HSE06@PBE predicts that a sheet of BiAsSe2Te (remark: doubtful) has an ionization energy of 6.10 eV.

HSE03 gives a 2D sheet of Sc2Se2Te (+1.5% biaxial strain in its plane) an ionization energy of 5.89 eV.

PBE gives a 2D sheet of GeSSe (remark: doubtful) an ionization energy of 6.04 eV.

PBE gives a sheet of WMoSe3S (remark: doubtful) an ionization energy of 5.46 eV.

LDA gives a sheet of CdSeMoO6 (-3% biaxial strain in its plane) an ionization energy of 8.79 eV.

HSE06 predicts that a 2D sheet of SnSiSSe3 (+1.2% biaxial strain in its plane) (remark: doubtful) has an ionization energy of 6.22 eV.

PBE predicts that a 2D sheet of Sc2CdSe4 has an ionization energy of 5.44 eV.

HSE06@PBE gives a 2D sheet of Sn2GeSe6 (+3% biaxial strain in its plane) an ionization energy of 6.53 eV.

PBE gives a sheet of Bi2SeTe2 (remark: doubtful) an ionization energy of 5.92 eV.

r²SCAN gives a 2D sheet of Sn3HfS8 an ionization energy of 6.96 eV.

HSE06 gives a 2D sheet of SnSSe (remark: doubtful) an ionization energy of 6.29 eV.

RPBE predicts that a 2D sheet of ordered TiS0.5Se1.5 (on the lattice of Sn2SSe3) has an ionization energy of 5.78 eV.

PBE gives a 2D sheet of ordered W0.5Mo0.5S2 (+3% uniaxial strain in its plane, at right angles to a shortest lattice vector) an ionization energy of 5.82 eV.

PBE+D3(BJ) predicts that a 2D sheet of As2S3 (+2% uniaxial strain in its plane, at right angles to a shortest lattice vector, other dimensions held) has an ionization energy of 5.63 eV.

HSE06@PBE predicts that a sheet of InTe (on the lattice of InSe) has an ionization energy of 5.12 eV.

PBE+D3(BJ) gives a sheet of In8Te2Se5S (-3% uniaxial strain in its plane, at right angles to a shortest lattice vector) an ionization energy of 5.84 eV.

HSE06 predicts that a 2D sheet of Bi3Sb3Se2STe6 (+4.5% uniaxial strain in its plane, at right angles to a shortest lattice vector) (remark: doubtful) has an ionization energy of 6.24 eV.

PBE predicts that a 2D sheet of ordered MgI1.25Br0.75 (+1.5% biaxial strain in its plane) has an ionization energy of 6.63 eV.

PBEsol predicts that a 2D sheet of Bi2CdTe4 (on the lattice of MnBi2Te4) has an ionization energy of 5.06 eV.

PBE gives a 2D sheet of GaS (-1.2% biaxial strain in its plane) an ionization energy of 6.27 eV.

PBEsol gives a 2D sheet of ordered InSe0.5S0.5 (remark: doubtful) an ionization energy of 6.21 eV.

PBE gives a 2D sheet of BiBr3 an ionization energy of 7.28 eV.

PBEsol gives a sheet of Sn2PtS2Se4 an ionization energy of 5.69 eV.

PBEsol predicts that a sheet of Sn3GeS8 (+2% uniaxial strain along a shortest lattice vector) has an ionization energy of 6.69 eV.